Hf3Ge2 (100) (space group P4/mbm, No. 127), 7.2 Å slab; PET-OMat-S (machine-learned potential); specific surface energy 2.07 J m-2
InGa2AlO6 (space group R3, No. 146), Cd_In, 1 out of 4; PBEsol; net magnetic moment of the simulation cell (spin only) 1 μ_B; highest spin magnetic moment among all atomic sites 0.127 μ_B
LuSc5Ta2O14 (space group C2, No. 5); PBEsol; mean bond length at the Lu site for 6-fold coordination 2.323 Å; mean bond length at the Sc site for 6-fold coordination 2.168 Å
Pb6S5Se (space group C2/m, No. 12); PBE (remark: without LO-TO splitting); top zone-centre optical mode 214 cm⁻¹
fluorite-type AuGa2 (111), 3.5 Å slab; PBE; DOS within ~0.2 eV of E_F 0.355 states/eV per atom
Cu3Ni3SeS5 (space group P3m1, No. 156); PBEsol; volume per atom 15.7 Å³ per atom
In3NAs2 (space group Imm2), (100) surface, 4.0 Å film; HSE03; calculated minimum vertical band gap 2.267 eV
rhombohedral diantimony tritelluride (space group R-3m, No. 166), Se_Te (3-fold site), 1 out of 21; r2SCAN+D3(BJ) (remark: doubtful: the k-mesh, or the interpolation on it, may be too coarse); unit-cell parameter c 31.17 Å
SrZrO2 (space group R3m), (11-20) surface, 5.4 Å film; PBE (remark: doubtful: the gap is so narrow that the bands may be crossed or inverted); calculated band gap E_g 0.07 eV
NaNO2 (space group Imm2), (010) surface, 10.8 Å film; r2SCAN; electron affinity 4.27 eV
BaSnS2 (010) (space group P21/c, No. 14), 18.0 Å slab; PBEsol; ionization potential (IP) 3.74 eV
GeBi2Te4 (space group R-3m, No. 166), freestanding sheet, 1L; HSE06; electron affinity 4.10 eV
lanthanum tritelluride, V_La (q = 0) in a sheet, 32-site supercell; PBEsol; thickness t measured between outermost atomic centres 7.850 Å; mean outward NN displacement Δr around the defect -0.107 Å; maximum change in position of a host atom 0.643 Å
Ca2Cd2SbAsI2 (space group Fmm2, No. 42); PET-OMat-S+D3(BJ) (machine-learned potential); volume per atom 39.6 Å³ per atom
stannic sulfide, freestanding sheet; PBEsol; electron affinity 5.30 eV
manganese monophosphide (100) (space group Pnma, No. 62), 5.2 Å slab; PBEsol; DOS within ~0.2 eV of E_F 0.711 states/eV per atom; spin polarisation in the vicinity of the Fermi level -16.43 %; highest spin magnetic moment among all atomic sites 2.171 μ_B
antifluorite disodium selenide (110), 19.3 Å slab; LDA (remark: doubtful: the cell isn't fully relaxed); specific surface energy 0.46 J m-2
HfSiC2 (11-20) (space group R3m, No. 160), 8.3 Å slab; LDA (remark: doubtful: it includes the strain energy of another functional's geometry); specific surface energy 1.82 J m-2
Mo2C (space group Pbcn), (010) surface, 6.1 Å film; PBE; average nearest-neighbor distance ⟨d_NN⟩ 2.073 Å; film thickness measured between the outermost atomic centers 4.636 Å; shortest interatomic distance 2.035 Å
In3GaAl2P6 (space group P-4m2), neutral In-on-Al antisite, 24-atom cell, from the pure elements; r2SCAN+D3(BJ) (remark: doubtful: it includes the strain energy of another functional's geometry); formation energy 0.57 eV
Pb3SSe2 (010) (space group Immm, No. 71), 6.0 Å slab; PBEsol; calculated band gap E_g 1.23 eV
Sc2SiGeO7 (space group Cm, No. 8); rigid-ion Morse (force field); transverse acoustic velocity v_T in polycrystalline form 4.323 km s⁻¹; Θ_D (elastic) 626.5 K
Sc4In2AlGaN8 (space group Fmm2, No. 42); PBEsol; E_f -1.11 eV/atom
Sn5Si3 (space group P-43m); GFN1-xTB (tight binding); volume per atom 28.9 Å³ per atom